[DFT-PBEsol] Sc₈C₂N₃ in C2/m, no. 12: rigidity modulus = 67 GPa, elastic modulus = 171 GPa
[r2SCAN+U] 8H-BaMnO3 in P63/mmc, (10-11) surface (remark: may be polar): surface energy per unit area = 1.1 J/m2